Computed values

| Formula | Case | Theory | Remark | A_iso(¹³C) [MHz] | Dipolar ¹³C hyperfine coupling constant T (A∥ = a_iso + 2T) [MHz] | ∫(ρ↑ − ρ↓) dV over the atom's Voronoi cell [electrons] |
|---|---|---|---|---|---|---|
| zinc-blende SiC | Au on the Si site, 3C polytype, charge -1, spin 1, about C3v symmetry, nucleus: C with 3 Si at 1.83 to 1.85 Å and 1 Au at 2.14 Å, 2.14 Å from the atom with the most spin, mean of 3 alike | DD-PBE0 on HSE06 geometries | the ground state is unsure | 15.9 | 13.9 | 0.314 |